DFT results

La2MgNZn [P4/mmm, tetragonal], at a pressure of 3 GPa / rMS-RPBEl / density of states N(E) averaged over approximately EF ± 0.2 eV 0.703 states/eV per atom
Au4PdYb [F-43m, cubic] / hybrid DFT (HSE06) (remark: doubtful) / density of states N(E) averaged over approximately EF ± 0.2 eV 0.188 states/eV per atom
BaGaSi [P-6m2], on the lattice of BaCuSi / SG4 / density of states N(E) averaged over approximately EF ± 0.2 eV 0.525 states/eV per atom / average Fermi velocity 4.376 10⁵ m/s / Drude ħω_p (rms average over x, y and z) 3.657 eV / in-plane Drude plasma frequency 4.159 eV / ħω_p,c 2.348 eV / direction-averaged ρλ 19.65 10⁻¹⁶ Ω m²
IrRuS6Sr [P312, trigonal] / optB88-vdW (remark: doubtful: it relaxed to a cell whose proportions differ from the given one's by over 8%) / density of states N(E) averaged over approximately EF ± 0.2 eV 0.723 states/eV per atom
Ag3AuLa2Si4 [C222, orthorhombic], at a pressure of 3 GPa / HSE12 / density of states N(E) averaged over approximately EF ± 0.2 eV 0.180 states/eV per atom
Ag2BaSn [R-3m, rhombohedral] / rev-vdW-DF2 / density of states N(E) averaged over approximately EF ± 0.2 eV 0.328 states/eV per atom / average Fermi velocity 7.257 10⁵ m/s
ScTa3 [P63/mmc] / hybrid DFT (HSE06) / density of states N(E) averaged over approximately EF ± 0.2 eV 0.753 states/eV per atom
Ni5Sc [F-43m, cubic], biaxial ε∥ = +0.8%, (111) plane / DFT (PBEsol) / density of states N(E) averaged over approximately EF ± 0.2 eV 1.453 states/eV per atom / strain energy Es 1.656 meV per atom / avg. in-plane stress (+ = tension) 2.640 GPa